r2SCAN+rVV10 predicts that a nickel adatom on ruthenium (0001) has an adatom–Ru bond length (shortest) at the lowest-barrier diffusion transition state of 2.36 Å, a height above the topmost atom of the clean surface at the saddle point of the lowest-barrier hop of 1.87 Å, an atoms-in-molecules (AIM) charge at the saddle point of the minimum-barrier hop of 0.10 e and an abs(ms) of the adatom from Hirshfeld partitioning, saddle point of the lowest-barrier hop of 1.02 μ_B.

DFT (PBEsol) gives an isolated Mo adatom on Cu(100) with 25% Ru in the top layer (remark: the adatom is metastable, as it's lower once it enters or rearranges the surface; the added element's arrangement is assumed) a nearest-neighbour distance to Ru at the preferred adsorption site of 2.12 Å, a had at the global-minimum site (zero at the clean surface's outermost atom) of 1.55 Å, a QTAIM (Bader) charge at the minimum-energy site of 0.47 e and an adatom local spin magnetic moment, magnitude, by Hirshfeld analysis at the energetically most favorable site of 0.88 μ_B.

DFT (PBEsol) gives a single ruthenium adatom on one pseudomorphic layer of Ru on Rh(111) (remark: functionals disagree on its spin; the added element's arrangement is assumed) an adatom–Ru bond length (shortest) at the lowest-barrier diffusion transition state of 2.28 Å, a height above the topmost atom of the clean surface at the saddle point of the lowest-barrier hop of 1.74 Å, an atoms-in-molecules (AIM) charge at the saddle point of the minimum-barrier hop of -0.01 e and an abs(ms) of the adatom from Hirshfeld partitioning, saddle point of the lowest-barrier hop of 0.00 μ_B.

r2SCAN+rVV10 predicts that a single Ir adatom on two layers of pseudomorphic Ru on Ir(111) (remark: the added element's arrangement is assumed) has a nearest-neighbour distance to Ru at the preferred adsorption site of 2.41 Å, a had at the global-minimum site (zero at the clean surface's outermost atom) of 1.72 Å, a QTAIM (Bader) charge at the minimum-energy site of -0.37 e and an adatom local spin magnetic moment, magnitude, by Hirshfeld analysis at the energetically most favorable site of 0.00 μ_B.

DFT (PBEsol) predicts that a single ruthenium adatom on one pseudomorphic layer of Ru on Ta(110) (remark: the clean slab's structure differs between functionals; the added element's arrangement is assumed) has an adatom–Ru bond length (shortest) at the lowest-barrier diffusion transition state of 2.34 Å, a height above the topmost atom of the clean surface at the saddle point of the lowest-barrier hop of 0.19 Å, an atoms-in-molecules (AIM) charge at the saddle point of the minimum-barrier hop of -0.46 e and an abs(ms) of the adatom from Hirshfeld partitioning, saddle point of the lowest-barrier hop of 0.00 μ_B.

rev-vdW-DF2 predicts that an isolated W adatom on the bare RuAl(110) surface has a nearest-neighbour distance to Ru at the preferred adsorption site of 2.28 Å, a had at the global-minimum site (zero at the clean surface's outermost atom) of 1.66 Å, a QTAIM (Bader) charge at the minimum-energy site of -0.17 e and an adatom local spin magnetic moment, magnitude, by Hirshfeld analysis at the energetically most favorable site of 0.00 μ_B.